Computed values

| Compound | Symmetry | Theory | Electron band mass [mₑ] |
|---|---|---|---|
| Mg2Mn3O8 | C2/m | r2SCAN+U | 3.70 |
| Mn2O6V | P42/mnm | r2SCAN+U | 1.20 |
| Bi3GaTe6 | Cmc21 | r2SCAN+rVV10 | 0.26 |
| NiTeO4 | P21/c | r2SCAN+U | 0.43 |
| C11H18Cl2N4OPdS | P-1 | r2SCAN+rVV10 | 3.90 |
| BeCl6SbTl | P3 | r2SCAN+rVV10 | 2.10 |
| BaGa2O8Si2 | C2/c | r²SCAN | 0.47 |
| Cu3P7Sn | P21/m | r²SCAN | 0.32 |
| C30H32N2 | P-1 | r2SCAN+rVV10 | 4.40 |
| Ba2Cs2NpO6 | C2/m | r²SCAN | 25.00 |
| BiCa2InO6 | R-3 | r²SCAN | 0.46 |
| Cu2Zn(SO3)2·2H2O | P21/c | r²SCAN | 1.30 |
| Br2Cl2HgTl2 | C2/m | r2SCAN+rVV10 | 0.42 |
| Na3VOS3 | Pnma | r²SCAN | 5.10 |
| C20H24N8O6S6 | P-1 | r2SCAN+rVV10 | 6.70 |
| Ba4Hf3S10 | I4/mmm | r2SCAN+rVV10 | 0.29 |
| CsAgYBr5 | C2/c | r2SCAN+rVV10 | 0.65 |
| FeMgO7P2 | P-1 | r2SCAN+U | 9.80 |
| HgLu2S4 | Fd-3m | r²SCAN | 0.14 |
| CsRbPbBr4 | I4mm | r2SCAN+rVV10 | 0.34 |
| In10PdS10 | Pbam | r2SCAN+rVV10 | 0.16 |
| CaGeO3 | P-1 | r²SCAN | 0.46 |
| GaNOZn | Pmc21 | r²SCAN | 0.19 |
| C11H17F3N2O2 | P-1 | r2SCAN+rVV10 | 3.00 |
| CuNa2O6Pd2 | C2/m | r²SCAN | 1.80 |
| CoCuGeS4 | Imma | r²SCAN | 0.46 |
| F9O3Ru4 | P1 | r²SCAN | 7.40 |
| C5H8FNO2 | P212121 | r2SCAN+rVV10 | 2.10 |
| AgCl5FeRb | C2/c | r2SCAN+U+rVV10 | 34.00 |
| B2MgO6Po | R-3 | r²SCAN | 2.10 |
| Ba5Co4O21Y8 | I4/m | r2SCAN+U | 1.70 |
| Ba2O8Pt3 | R-3m | r²SCAN | 2.50 |